DFT results

At the GGA-PBEsol level, Fe2As (P4/nmm) (spins ferromagnetic) shows a magnetic moment of 1.1 μB/atom.